At the r2SCAN level, a (001)-oriented surface of TiSr2O4 [Pnma] shows a surface energy of 0.88 J/m². According to r2SCAN, a (001)-oriented surface of TlCd2Zr [P4/mmm] has a surface energy of 1.07 J/m². According to r2SCAN, a (311)-oriented surface of Re2NbZr [Fm-3m] has a surface energy of 3.21 J/m². At the r2SCAN level, a (100)-oriented surface of Rh8Ta3Hf3B6 [Pm-3m] shows a surface energy of 0.33 J/m². At the r2SCAN level, the (001) surface of NbMo2Al [P42/mmc] shows a surface energy of 2.70 J/m². At the r2SCAN level, a (110)-oriented surface of CoRe4Si [I422] (no spin) shows a surface energy of 3.13 J/m². According to r2SCAN, a (110)-oriented surface of Ir2CeB2C [I4/mmm] has a surface energy of 1.99 J/m². According to r2SCAN, a (001)-oriented surface of Pb2Y [Cmcm] has a surface energy of 0.74 J/m².